Formula; System; Method; Result
gaseous RhCp(CO)(OH2); -; PBE0-D3(BJ); "shortest Rh-C bond length (center to ligand) 1.812 Å; largest Rh-C separation between central Rh and a ligand C 2.312 Å; R(Rh-O), central atom-ligand 2.206 Å; intrinsic atomic orbital charge on the central Rh 0.49 e; QTAIM charge on the central Rh 0.43 e"
gaseous Rh(MeCp)(CO)2⁻; doublet, anion of: dicarbonyl(methylcyclopentadienyl)rhodium; ωB97X-D3(BJ); "center-to-ligand d_min(Rh–C) 1.842 Å; maximum Rh–C distance (central atom to ligand) 2.539 Å; C-Rh-C bond angle 95 °; smallest C-Rh-MeCp angle 130 degrees; largest C-Rh-MeCp angle 134 degrees"
gaseous RhCp(C2H4)(CO); name: carbonyl(cyclopentadienyl)(ethylene)rhodium; ωB97X-D3(BJ); "center-to-ligand d_min(Rh–C) 1.848 Å; maximum Rh–C distance (central atom to ligand) 2.283 Å; C-Rh-C2H4 angle 91 degrees; angle at Rh between C and the center of the Cp ring 135 °; C2H4-Rh-Cp angle 134 degrees"
gaseous RhCp(CO)2⁻; doublet, anion of: dicarbonyl(cyclopentadienyl)rhodium; ωB97X-D3(BJ); "center-to-ligand d_min(Rh–C) 1.847 Å; maximum Rh–C distance (central atom to ligand) 2.578 Å; C-Rh-C bond angle 95 °; min ∠(C–Rh–Cp) 132 °; maximum C–Rh–Cp angle 133 °"